TaTi3Cu6Ga2 (Cm) by r²SCAN → magnetic moment per atom 0.36 μ_B/atom
(100)-oriented NiSn4 surface (P4/nbm), 12.5 Å thick film by HSE03 → N(E) within ~0.2 eV of EF 0.453 states/eV per atom
Mn5Si (P-62m) by PBEsol → atomic volume 10.5 Å³ per atom
ordered Ta0.5Nb0.5N (P-3m1), O on the N site (O_N) (next to 6 Ta), doped with 16.7% oxygen by LDA (VWN) → N(E) within ~0.4 eV of EF 0.346 states/eV per atom
Sc2CrH6 (Fm-3m), Mo on the Cr site (Mo_Cr), site fraction 1/4 by PBEsol → substitution energy E_sub 0.44 eV
Ba2Pt3ZnSi4 (C222), La on the Ba site (La_Ba), site fraction 1/6 by HSE06 → N(E) within ~0.4 eV of EF 0.351 states/eV per atom
In3As2P (Cmc21) by SOGGA → bulk modulus 60 GPa
Mg2Y3Au2AgIn (Amm2), (110) surface, 5.8 Å film by r²SCAN+D3(BJ)-ATM+SOC (remark: doubtful: it includes the strain energy of another functional's geometry) → specific surface energy 1.39 J m-2
Ba2Ag2AsSb (P-6m2), (11-20) surface, 7.0 Å film by HISS → calculated bandgap 0.75 eV
L12 ZrPt3 (Pm-3m) by vdW-DF2 → N(E) within ~0.4 eV of EF 0.382 states/eV per atom
(11-20)-oriented RbNaTlBi surface (R3m), 7.9 Å thick film by TM → calculated minimum direct band gap 0.415 eV
Ba2Cu3BiO6 (P4/mmm), (101) surface, 11.0 Å film by r²SCAN → mean NN distance 2.044 angstrom, z_max − z_min of the slab's atomic positions 9.684 angstrom, shortest nearest-neighbor distance 1.765 angstrom
CoPd4Al5 (P4/mmm) by HSE12s → N(E) within ~0.2 eV of EF 0.225 states/eV per atom, spin polarization around the Fermi energy 1.87 %, maximum site-projected spin moment 1.705 μ_B
Ba8Pt3Pd2 (C2/m) by MS-PBEl → N(E) within ~0.4 eV of EF 0.531 states/eV per atom
Rb2MgCl2Br2 (I4/mmm) by HSEsol → calculated minimum direct band gap 5.517 eV
TiAl2 (C2/m), Cd on the Ti site (Cd_Ti), site fraction 1/18 by vdW-DF-C09 → N(E) within ~0.4 eV of EF 0.485 states/eV per atom
(11-20)-oriented SrIrCoO6 surface (P312), 5.1 Å thick film by HSE06 → calculated minimum direct band gap 1.888 eV
Y2HfO5 (Cmcm), (001) surface, 5.4 Å film by HSE06@PBE → valence band maximum below the vacuum level 5.19 eV
SrMg9Ag2 (P6/mmm), Cu substituting for Ag, 1 in 12 by r²SCAN → a-axis lattice constant 9.630 angstrom, c-axis length 3.525 angstrom, average distance from the dopant site to its 9 nearest neighbors 2.762 angstrom, volume change per atom -0.250 %
Ba2MgAu6Al (R-3m) by LDA → calculated bandgap 0.00 eV
Pb4SnSTe4 (Cm), Bi on the Te site (Bi_Te) (site 4 of 4), site fraction 1/12 by optB86b-vdW → calculated maximum gap around the Fermi energy 0.364 eV, calculated gap between the highest occupied and lowest unoccupied levels 0.000 eV
(11-20)-oriented Ca2LaBiO6 surface (R-3), 6.0 Å thick film by HSE06 → calculated bandgap 2.96 eV
Bi5SbS4Te5 (Cm), two-dimensional crystal, N = 2 layers by r²SCAN → calculated bandgap 1.16 eV
(100)-oriented InGaAl2P4 surface (I-42m), 11.1 Å thick film by HSE06 → calculated bandgap 1.85 eV